MgZn2P2 (space group P-3m1)
functional: HLE17
hole eff. mass (directional harmonic avg.): 0.351 m_0

ordered YIn0.5Al0.5N2 (space group P3m1)
functional: DFT (r2SCAN)
hole eff. mass (directional harmonic avg.): 0.480 m_0

ordered CuGaSe0.5S1.5 (space group C2)
functional: HSEsol
hole eff. mass (directional harmonic avg.): 0.408 m_0
Voigt–Reuss–Hill shear modulus: 37.73 GPa
polycrystalline Young's modulus (Hill): 98.51 GPa
highest Gamma-point phonon wavenumber of the calculated cell: 366.5 cm-1
CuGaSe2–CuGaS2 mixing energy (I-42d endmembers as reference): 5.084 meV/atom
Poisson's ratio (Hill): 0.305

Na2PbGeSe4 (space group Cm)
functional: DFT (PBEsol)
hole eff. mass (directional harmonic avg.): 0.659 m_0

CsKLi2ZrSe4 (space group P2)
functional: r²SCAN+D3(BJ)-ATM
hole eff. mass (directional harmonic avg.): 1.058 m_0

CsRbGeBrCl3 (space group Imm2)
functional: DFT (PBEsol)
hole eff. mass (directional harmonic avg.): 0.153 m_0
highest Gamma-point phonon wavenumber of the calculated cell: 200.5 cm-1

Be3CdZn3Se7 (space group R3m)
functional: DFT (PBEsol)
hole eff. mass (directional harmonic avg.): 0.498 m_0
Voigt–Reuss–Hill shear modulus: 31.38 GPa
polycrystalline Young's modulus (Hill): 81.37 GPa
second-order elastic constant C11: 109.0 GPa
second-order elastic constant C12: 42.49 GPa

As2SSe2 (space group R-3m)
functional: DFT-LDA
remark: doubtful: the gap is so narrow that the bands may be inverted
hole eff. mass (directional harmonic avg.): 0.221 m_0

Na2Be2PAs (space group P-6m2)
functional: mTASK
hole eff. mass (directional harmonic avg.): 0.356 m_0

Sc2InYN4 (space group Cmmm)
functional: DFT (r2SCAN)
remark: doubtful
hole eff. mass (directional harmonic avg.): 0.475 m_0

rock-salt BaTe
functional: DFT (PBEsol)
hole eff. mass (directional harmonic avg.): 0.349 m_0

ordered Rb0.5Cs0.5IS3 (space group Pm)
functional: DFT (r2SCAN)
remark: doubtful
hole eff. mass (directional harmonic avg.): 1.115 m_0

BeCd3SeTe3 (space group Cm)
functional: r²SCAN+SOC
hole eff. mass (directional harmonic avg.): 0.256 m_0

Ga4AlPAs4 (space group R3m)
functional: DFT (PBEsol)
hole eff. mass (directional harmonic avg.): 0.128 m_0
Voigt–Reuss–Hill shear modulus: 44.00 GPa
polycrystalline Young's modulus (Hill): 109.8 GPa
second-order elastic constant C11: 139.0 GPa
second-order elastic constant C12: 43.47 GPa

PbH2CdO2Cl2 (space group P3m1)
functional: TPSS
hole eff. mass (directional harmonic avg.): 1.664 m_0

CdMg2SeTe2 (space group I-4m2)
functional: LAK
hole eff. mass (directional harmonic avg.): 0.430 m_0